DFT results

| crystal | case | functional | remark | Ga 2p core-level binding energy shift relative to the Ga average in the defect-free film [eV] |
|---|---|---|---|---|
| glassy InGaZnO4 | Ga atom (with a share of the trapped electrons; neighbours O at 1.89 and 1.95 Å; H at 1.62 Å; nearest metal In at 2.61 Å; 1.59 Å from the defect) at an O vacancy holding one H (charge -1; as H on metal; the missing O was bonded to 1 In, 1 Ga and 1 Zn; nearest metals In at 1.5 Å, Ga at 1.6 Å, Ga at 2.6 Å, Ga at 3.5 Å and Ga at 3.6 Å) | HSE06 ΔSCF on r²SCAN geometries | not checked against measurements; a learned potential made the glass; the structure isn't a minimum in HSE06; metals trap two of the electrons, and in HSE06 such forms are almost never as stable as charge +1; without the cell's charged background, about 0.2 eV higher per unit of positive charge | -0.58 |